{"compound": "monoclinic hafnium oxide", "space_group": "#14", "system": "copper interstitial, total magnetic moment 1 μB for q = 0 and 0 μB for q = -1", "method": "HSE06 + one-dimensional multiphonon theory", "remark": "one charge is never the lowest (negative U); from an extrapolated curve; such values missed their lab check badly, and real capture can be far faster", "direct nonradiative multiphonon electron capture cross section at room temperature, initial charge state 0 [cm²]": 2.6e-14, "direct nonradiative multiphonon electron capture cross section at T = 150 K, initial charge state 0 [cm²]": 4.1e-14, "direct nonradiative multiphonon electron capture cross section at T = 450 K, initial charge state 0 [cm²]": 1.9e-14, "C_n (300 K, direct multiphonon capture, defect charge q = 0 before capture) [cm³/s]": 2.5e-07, "thermal activation energy of σ_n near 300 K, electron capture at q = 0 [eV]": -0.02}
{"compound": "gas-phase ion-pair formation e⁻ + GeH3Ph → GeH3⁻ + Ph⁺ + e⁻", "method": "B2GP-PLYP-D3(BJ)//ωB97X-D3(BJ)", "remark": "not checked against measurements", "thermochemical onset at 0 K [eV]": 10.45}
{"compound": "Si2N2O", "space_group": "Cmc21", "system": "vacancy of Si, net spin 1 μB at charge -3 and 0 μB at charge -4", "method": "DD-r2SCAN", "remark": "an unsure charge correction", "charge-state transition level (3-/4-) referenced to the VBM [eV]": 5.44, "charge-state transition level (3-/4-) under the CBM [eV]": 2.60}
{"compound": "alpha-alumina", "system": "fluorine substitutional on oxygen, charge state -1, off-site F (interstitial–vacancy-like), free-carrier scattering neglected, defect concentration 1×10²⁰ cm⁻³, directionally averaged", "method": "PBEsol (partly with r2SCAN force constants) + T-matrix and Boltzmann transport", "remark": "the same calculation in r2SCAN missed its lab check on dopants that give free carriers; the defect's scattering is probably a little low", "phononic thermal conductivity k_ph at 200 K [W/m·K]": 36.6, "phononic thermal conductivity k_ph at 400 K [W/m·K]": 18.8, "phononic thermal conductivity k_ph at 600 K [W/m·K]": 13.2}
{"compound": "pair of neutral Cl and Ti atoms in vacuum", "system": "lowest electronic state found, head-on collision, vs. center-of-mass energy", "method": "scalar-relativistic CCSD(T)", "remark": "not checked against measurements", "r_min(E = 10 eV) [Å]": 1.430, "r_min(E = 30 eV) [Å]": 1.216, "r_min(E = 100 eV) [Å]": 0.934, "r_min(E = 300 eV) [Å]": 0.708, "r_min(E = 1000 eV) [Å]": 0.466, "r_min(E = 3000 eV) [Å]": 0.3046}
{"compound": "α-cristobalite SiO2(101) surface with 4.9 single silanol groups per nm²", "system": "surface O atom (bonded to H and Si, and to Hf of the adsorbate; level with the adsorbate-free surface's top heavy atom) beside the adsorbed product of the step O-Hf(NEtMe)3* + iPrOH → O-Hf(NEtMe)2(OiPr)* + HNEtMe (earlier: Hf(NEtMe)4 binds at O-H and loses NEtMe as HNEtMe), surface coverage 0.61 nm⁻²", "method": "r2SCAN ΔSCF on r2SCAN+rVV10 geometries", "remark": "its lab check passed, but had no case like this; the product may have lower forms", "O 1s binding energy (referenced to the vacuum level of the adsorbate-free surface, calibrated to one measured line) [eV]": 538.79, "ΔBE(O 1s) vs. the substrate peak [eV]": 0.82, "initial-state term of ΔE_B(O 1s) relative to the substrate line [eV]": 0.72, "relaxation contribution to the O 1s chemical shift with respect to the substrate peak [eV]": 0.10}
{"compound": "SiH4 on Ni(111)", "method": "detailed balance with unit sticking on r2SCAN+rVV10//rev-vdW-DF2", "remark": "the same calculation in rev-vdW-DF2 missed its lab check on binding energies; some starts fell apart, so it may be short-lived", "common logarithm of the desorption rate coefficient k_des in s⁻¹ at 200 °C": -8.5, "common logarithm of the desorption rate coefficient k_des in s⁻¹ at 300 °C": -4.5, "common logarithm of the desorption rate coefficient k_des in s⁻¹ at 400 °C": -1.7}
{"compound": "Cu(111) (clean surface)", "system": "trimethylamine adsorbed, cell footprint 0.88 nm², gas pressure set to 10 Pa", "method": "transition-state theory on optB88-vdW//r2SCAN+rVV10", "remark": "not checked against measurements", "lg θ_eq for molecular adsorption at 250 °C, with no reactions considered": -4.6}
{"compound": "gas-phase reaction Cu(hfac)(C2H4) → Cu(hfac) + C2H4", "system": "hfac: hexafluoroacetylacetonato", "method": "a collision-limit estimate on PBE0-D3(BJ)", "remark": "not checked against measurements", "upper bound on log10(k∞/s⁻¹) at 200 °C": 0.0, "upper bound on log10(k∞/s⁻¹) at 300 °C": 3.2, "upper bound on log10(k∞/s⁻¹) at 400 °C": 5.4}
{"compound": "zinc-blende AlP", "space_group": "F-43m", "system": "Sb on P's site, neutral, 1e20 defects/cm³, 300 K, relaxation-time approximation", "method": "PBEsol (partly with r2SCAN force constants) + T-matrix and Boltzmann transport", "remark": "the same calculation in r2SCAN missed its lab check", "frequency up to which the spectral thermal conductivity integrates to 50% of κ_lat [THz]": 3.3, "mean free path below which phonons carry 50% of the heat [nm]": 87}
{"compound": "hexagonal molybdenum disilicide", "system": "silver interstitial, using elemental reference phases for the atomic chemical potentials", "method": "hybrid DFT (HSE06)", "remark": "an unsure finite-size correction; a lower state may be missing; not checked against measurements", "E_form (E_F at midgap) [eV]": 7.53, "energetically most favorable charge state, Fermi level halfway between VBM and CBM [e]": 1, "formation energy (charge +1, Fermi level at VBM) [eV]": 7.26, "formation energy (charge -1, Fermi level at VBM) [eV]": 8.20}
{"compound": "polar orthorhombic (Pca21) Hf0.5Zr0.5O2 with La on 12.5% of the cation sites and Ta on 12.5% of the cation sites", "system": "stress-free, one quasi-random Hf12Zr12La4Ta4O64 cell", "method": "r2SCAN+rVV10", "remark": "the polar phase is strongly distorted", "mean Z* of La [e]": 4.29, "mean Z* of Hf [e]": 5.28, "mean Z* of Zr [e]": 5.39, "mean Z* of Ta [e]": 6.17, "mean Z* of O [e]": -2.66}
{"compound": "low-density a-InGaZnO4 (ρ = 5.53 g/cm³)", "system": "Ga atom (neighbours O at 1.82, 1.82 and 1.87 Å; nearest metal In at 2.97 Å; 1.96 Å from the defect) with the most spin in its sphere at an O vacancy (charge +1; the missing O was bonded to 2 In and 1 Ga; nearest metals In at 2.0 Å, Ga at 2.0 Å, In at 2.7 Å, Ga at 2.9 Å and Zn at 3.3 Å)", "method": "LAK on r2SCAN geometries", "remark": "not checked against measurements; a learned potential made the glass; the isotropic part lacks core polarization; this form is never the stable one in HSE06", "isotropic ⁶⁹Ga hyperfine interaction A_iso [MHz]": 896, "principal hyperfine parameter A_ii(⁶⁹Ga), smallest by absolute value [MHz]": 837, "principal value of A(⁶⁹Ga) with the second-largest magnitude [MHz]": 839, "⁶⁹Ga hyperfine coupling A_zz (largest-magnitude principal value) [MHz]": 1012}
{"compound": "aqueous equilibrium C10H18N2O8²⁺ ⇌ C10H17N2O8⁺ + H⁺", "system": "ligand, in any protonation state: ethylenediaminetetraacetate", "method": "ωB97M-V/SMD//B3LYP-D4 with no outer waters and a literature proton hydration energy", "remark": "this method missed its lab check; the method's mean absolute error on like measurements is 3.0 log units", "ionisation constant pKa at 25 °C": -4.9, "standard Gibbs free energy change for the reaction at 25 °C [kJ/mol]": -27.8}
{"compound": "O-deficient orthorhombic Pca2_1 ZrO2 with uncompensated vacancies on 1.56% of the O sites", "system": "Zr32O63 periodic cell, no epitaxial constraint, relaxed lattice", "method": "DFT (LDA)", "remark": "not checked against measurements", "a-axis length [Å]": 5.213, "cell parameter b [Å]": 5.016, "lattice constant c [Å]": 5.020}
{"compound": "acetone adsorbed on W(110), with half a layer of O in threefold hollows (2×1)", "system": "adsorbed as the whole molecule, 0.88 per square nanometre", "method": "r2SCAN+rVV10", "adsorbate net charge from Bader analysis [e]": -0.03, "ΔΦ_ads [eV]": -1.42}
{"compound": "the reaction CCHCC* → CHC* + C2* on Si-terminated PtSi(011) (axes b < a < c)", "method": "optB88-vdW//rev-vdW-DF2", "remark": "not checked against measurements", "reaction energy with each species adsorbed separately [eV]": 1.41}
{"compound": "amorphous In-Ga-Zn oxide (In:Ga:Zn = 2:2:1)", "system": "O atom (bonded to 1 In and 2 Ga; 2.33 Å from the defect) at interstitial H (charge +1; as a hydroxyl; nearest metals Ga at 2.5 Å, In at 2.7 Å, Ga at 2.8 Å, Zn at 2.8 Å and In at 2.9 Å)", "method": "DFT (r2SCAN)", "remark": "not checked against measurements; a learned potential made the glass; without the cell's charged background, about 0.2 eV higher per unit of positive charge; with the core hole its sign may differ", "initial-state O 1s binding energy relative to the average for oxygen in the defect-free film [eV]": -0.27, "defect-induced initial-state shift in the O 1s binding energy of the same atom [eV]": 0.10}
{"compound": "gas-phase ion-pair formation e⁻ + cyclopentanone → C5H7O⁺ (SMILES O=C1[CH]CCC1) (rearranged) + H⁻ + e⁻", "method": "ωB97M-V//ωB97X-D3(BJ)", "remark": "not checked against measurements", "thermochemical onset at 0 K [eV]": 10.58}
{"compound": "a-In–Ga–Zn–O with cation ratio In:Ga:Zn = 3:1:1", "system": "In atom (with a share of the trapped electrons; neighbours O at 2.13, 2.14, 2.18 and 2.22 Å; nearest metal In at 3.24 Å; 1.91 Å from the defect) at an O vacancy (charge 0; the missing O was bonded to 3 In; nearest metals In at 1.9 Å, In at 1.9 Å, In at 2.0 Å, Ga at 3.5 Å and In at 3.8 Å)", "method": "DFT (r2SCAN)", "remark": "not checked against measurements; a learned potential made the glass; with the core hole its sign may differ", "initial-state In 1s binding energy relative to the average for indium in the defect-free film [eV]": 0.63, "defect-induced initial-state shift in the In 1s binding energy of the same atom [eV]": 0.56}
{"compound": "bare NiAl(110)", "system": "surface Ni atom (bonded to 6 Al and 4 Ni, and to C of the adsorbate; 0.1 Å above the adsorbate-free surface's top heavy atom) beside intact adsorbed Co(CO)3(NO), coverage 1.08 per nm²", "method": "r2SCAN+rVV10", "minimum bond distance r_min(Ni–Al) [Å]": 2.42, "largest bond length d(Ni–Al) [Å]": 2.66, "shortest Ni–Ni bond length [Å]": 2.77, "maximum Ni–Ni bond length [Å]": 3.00, "Ni–C bond length to the adsorbate [Å]": 1.89}
{"compound": "amorphous In-Ga-Zn oxide (In:Ga:Zn = 1:1:4)", "system": "O atom (bonded to 2 Ga and 1 Zn; 3.82 Å from the defect) (the lower in coupling of 2 such) at interstitial H (charge +1; as a hydroxyl; nearest metals Zn at 2.3 Å, Zn at 2.5 Å, Zn at 2.5 Å, In at 2.6 Å and Ga at 2.7 Å)", "method": "LAK on r2SCAN geometries", "remark": "such values missed their lab check; a learned potential made the glass", "¹⁷O quadrupole coupling C_Q (eQV_zz/h) [MHz]": 3.49}
{"compound": "polar orthorhombic (Pca21) HfO2 with La on 3.12% of the cation sites and F on 1.56% of the anion sites", "system": "zero stress, one Hf31LaO63F SQS supercell, coherent switching, oxygen moving across the cation planes, Pbcm pathway", "method": "DFT-PBEsol", "remark": "the same calculation in r2SCAN+rVV10 missed its lab check; real films switch at far lower fields", "forward-switching intrinsic E_c, from the steepest gradient of the energy–polarization path [MV/cm]": 17.3, "backward intrinsic coercive field (maximum-slope estimate from the switching path) [MV/cm]": 17.3}
{"compound": "reaction Ir(C2H4)2(Cp)* + H* → Ir(C2H4)2* + CpH* on Ir(111)", "method": "optB88-vdW//rev-vdW-DF2", "remark": "the same calculation in rev-vdW-DF2 missed its lab check; the path may rise further; only an estimate, as no saddle converged", "activation energy relative to the separately adsorbed reactants [eV]": 1.28}
{"compound": "(0001) face of ruthenium with 0.25 monolayer of atomic oxygen in a (2×2) superstructure on threefold hcp sites", "system": "reaction Ru(dmbd)(CO)3 → Ru(dmbd)(CO)2* + CO* (dissociative adsorption; dmbd = 2,3-dimethylbutadiene), in-plane supercell area 1.01 nm²", "method": "RPBE//r2SCAN+rVV10", "remark": "not checked against measurements", "binding energy before reaction (negative if bound) [eV]": -0.27, "energy of the product relative to the separated reactants [eV]": -0.38, "reaction energy relative to the separated reactants, product at the best site found [eV]": -0.80}
{"compound": "V_O defect in the interface region of a-Al2O3 on a-InGa3Zn2O8", "system": "2.0 Å into the amorphous Al2O3 from interface 1, total charge +1, reaction: H in the O vacancy → the vacancy + H on a nearby anion", "method": "r2SCAN + transition-state theory with a kT/h prefactor", "remark": "one path at one site in one model; the products have a lower arrangement; not checked against measurements", "log10(k_rev/s⁻¹) with zero-point energy correction at 125 °C": 3.7, "log10(k_rev/s⁻¹) with zero-point energy correction at 400 °C": 7.7}
{"compound": "pristine C54-TiSi2(001)", "system": "reaction Ru(tmm)(CO)3 → Ru(tmm)(CO)2* + CO* (Ru(tmm)(CO)3 = tricarbonyl(trimethylenemethane)ruthenium) at a full inhibitor layer of trimethoxy(propyl)silane (bound by Si(nPr)(OMe)3 → SiC5H13O2* + CH3O*; 1.3 per nm²), cell footprint 1.57 nm², gas pressure set to 10 Pa", "method": "transition-state theory on optB88-vdW//r2SCAN+rVV10", "remark": "not checked against measurements; from a constrained structure, not a true saddle; the inhibitors move aside, over an unknown barrier; the product can fall back, so it assumes a further step that takes 1 s; the slab has a lower form; the top may be a constrained point on the way into the layer; with estimated vibrations", "log10(r_net / s⁻¹) per site at 150 °C, competing reactions neglected": -0.9, "log10(r_net / s⁻¹) per site at 250 °C, competing reactions neglected": -3.7, "log10(r_net / s⁻¹) per site at 350 °C, competing reactions neglected": -5.5}
{"compound": "Mg-doped polar orthorhombic Hf0.5Zr0.5O2 (Pca2₁) with Mg on 3.12% of cation sites and charge-compensating vacancies on 1.56% of O sites", "system": "lattice-matched to the polar phase's (001) plane under -2% biaxial strain, own minimum-energy orientation, cation disorder from a single Zr16Hf15MgO63 SQS", "method": "r2SCAN+rVV10", "effective coordination number of magnesium": 5.5, "average bond length of Mg [Å]": 2.105, "effective coordination number of hafnium": 6.7, "average bond length of Hf [Å]": 2.125, "effective coordination number of zirconium": 6.6, "average bond length of Zr [Å]": 2.140}
{"compound": "YPdZn", "space_group": "P-62m", "system": "r2SCAN structure", "method": "LAK + Boltzmann transport with a constant mean free path", "remark": "not checked against measurements", "Δρ_⊥/ρ_0 (orbital, averaged over three axes, Bλ = 100 T·nm) [%]": 2.7, "Δρ_⊥/ρ_0 (orbital, averaged over three axes, Bλ = 1000 T·nm) [%]": 57, "relative resistivity change from orbital motion in a longitudinal magnetic field, averaged over three axes at Bℓ = 100 T nm [%]": 1.6, "relative resistivity change from orbital motion in a longitudinal magnetic field, averaged over three axes at Bℓ = 1000 T nm [%]": 27}
{"compound": "N vacancy at the 180° domain wall on (10-10) in wurtzite AlN", "system": "inversion domain boundary of zigzag IDB* type, charge state +3, wall area per defect 93 Å²", "method": "LDA on r2SCAN+rVV10 geometries", "remark": "not checked against measurements; uncorrected for its images' field, which can attract the wall", "defect–domain-wall binding energy (positive = attractive) [eV]": 0.543, "magnitude of the defect energy difference between the two domains [eV]": 0.000}
{"compound": "native copper oxide modeled as Cu2O(100) with 5.6 bridging OH nm⁻²", "system": "reaction [C2H5O]* + MoCl5 → Cl* + [C2H5O]MoCl4 at a full inhibitor layer of ethanol (bound by EtOH + OH* → C2H5O* + H2O; 5.6 per nm²), in-plane cell area 1.43 nm²", "method": "r2SCAN+rVV10", "remark": "not checked against measurements; from a constrained structure, not a true saddle", "TS energy relative to separated reactants [eV]": -0.54}
{"compound": "gas-phase reaction MoFCl4 → MoCl4 + F", "method": "a collision-limit estimate on PBE0-D3(BJ)", "remark": "not checked against measurements", "upper bound on log10(k∞/s⁻¹) at 200 °C": -17.8, "upper bound on log10(k∞/s⁻¹) at 300 °C": -11.9, "upper bound on log10(k∞/s⁻¹) at 400 °C": -7.7}